{"formula": "KAgO2 (potassium silver oxide)", "sg": "C2/m", "xc": "GGA-PBEsol", "mean electron mass [m_e]": 0.82}
{"formula": "Al4GaInP2As4", "sg": "Cm", "xc": "optB86b-vdW", "remark": "doubtful", "mean electron mass [m_e]": 0.33}
{"formula": "InTl3H4S4", "sg": "P1", "xc": "DFT-LDA", "mean electron mass [m_e]": 0.26}
{"formula": "Ca2NaKCl2Br4", "sg": "Amm2", "xc": "GGA-PBEsol", "mean electron mass [m_e]": 0.36}
{"formula": "Sr2AgAuO4 (strontium silver gold oxide)", "sg": "C2/m", "xc": "GGA-PBEsol", "mean electron mass [m_e]": 1.30}
{"formula": "Ba2AgAs (barium silver arsenide)", "sg": "R3m", "xc": "AK13", "mean electron mass [m_e]": 0.70}
{"formula": "Ag2K6IBr3", "sg": "C2", "xc": "GGA-PBEsol", "remark": "doubtful", "mean electron mass [m_e]": 0.76}
{"formula": "VTlF3", "sg": "Pm-3m", "xc": "PBEsol+U", "mean electron mass [m_e]": 0.42}
{"formula": "Zn3CdS2Te2", "sg": "Pm", "xc": "AM05+U", "mean electron mass [m_e]": 0.14}
{"formula": "Y3Sc2Al2N7 (yttrium scandium aluminum nitride)", "sg": "R-3m", "xc": "EV93", "mean electron mass [m_e]": 0.29}
{"formula": "Sn3Ge2Si", "sg": "I-4m2", "xc": "HISS", "mean electron mass [m_e]": 0.04}
{"formula": "LiCd2InSe4 (lithium cadmium indium selenide)", "sg": "I-42m", "xc": "N12", "mean electron mass [m_e]": 0.14}
{"formula": "CdBeSr4P2As2", "sg": "Pm", "xc": "HSE06 hybrid DFT", "remark": "doubtful", "mean electron mass [m_e]": 0.18}
{"formula": "ZnAgCuGeS4", "sg": "I-4", "xc": "GAM", "mean electron mass [m_e]": 0.18}
{"formula": "Al5As3Bi2", "sg": "R3m", "xc": "HSE06 hybrid DFT", "mean electron mass [m_e]": 0.09}
{"formula": "MgZn2C3N6", "sg": "C2/m", "xc": "r2SCAN meta-GGA", "mean electron mass [m_e]": 0.78}
{"formula": "Rb2AuCl", "sg": "Cmcm", "xc": "GGA-PBEsol", "remark": "doubtful: the gap is so narrow that the bands may be inverted", "mean electron mass [m_e]": 0.54}
{"formula": "TlBa2SbO6", "sg": "I4/m", "xc": "HLE17", "mean electron mass [m_e]": 0.36}
{"formula": "ZnCd2HgSe4 (zinc cadmium mercury selenide)", "sg": "Pmm2", "xc": "r2SCAN meta-GGA", "mean electron mass [m_e]": 0.07}
{"formula": "Al3BP3As", "sg": "Pmm2", "xc": "GGA-PBEsol", "remark": "doubtful", "mean electron mass [m_e]": 0.31}
{"formula": "CdZnGe2P3As", "sg": "P1", "xc": "r2SCAN meta-GGA", "remark": "doubtful", "mean electron mass [m_e]": 0.10}
{"formula": "Fr2MnCl6", "sg": "Fm-3m", "xc": "r2SCAN+SOC", "remark": "doubtful", "mean electron mass [m_e]": 1.35}
{"formula": "RbPCl6", "sg": "C2/m", "xc": "vdW-DF2", "remark": "doubtful: it relaxed to a cell whose proportions differ from the given one's by over 8%", "mean electron mass [m_e]": 0.69}
{"formula": "LaLiNBr", "sg": "R3m", "xc": "r2SCAN meta-GGA", "mean electron mass [m_e]": 0.45}